Computed values

1. Y₃ZnN [Pnma], (101) facet: DFT-r2SCAN specific surface energy 1.3 J/m^2
2. ordered DySe₀.₅S₀.₅ [R3m], (011̄5) facet: DFT-r2SCAN specific surface energy 0.9 J/m^2
3. ordered Mg₀.₂Zn₀.₈S [I4̄], (312) facet: DFT-r2SCAN specific surface energy 0.6 J/m^2
4. Ni₅Cu₇ [Cmmm], (061) facet: DFT-r2SCAN specific surface energy 1.8 J/m^2